When palladium(II) selenate (C2/c, no. 15) is calculated with GGA-PBEsol, the mean distance from the Se site to its 4 nearest neighbours is 1.692 Å. We ran r²SCAN on chalcopyrite BeSiAs$_2$ and found that its volume is 18.9 Å³ per atom.